r2SCAN gives Cd2GeSiN4 (#82) (remark: without LO-TO splitting) a highest Γ-point phonon frequency of 857 cm^-1.